monoclinic Ta2O5 in C2/m | r2SCAN meta-GGA | optical permittivity ε_opt 4.70 | min. optical phonon freq. 63 cm^-1 | ω_max(Γ) with LO–TO splitting 1008 cm^-1 | largest principal refractive index 2.34 | largest principal component of the Born dynamical charge on tantalum 8.97 e [expt.: Ta2O5 (phase not stated): electronic permittivity = 4.84 (refractive index squared)]
cubic AlNiSi in F-43m | r2SCAN meta-GGA | room-temperature resistivity 7 μΩ·cm